compound, symmetry, system, method, computed VBM–CBM gap [eV]
Nb3MoSe8, No. 25, "biaxial ε_∥ = +3%, (010) plane", rev-vdW-DF2, 0.0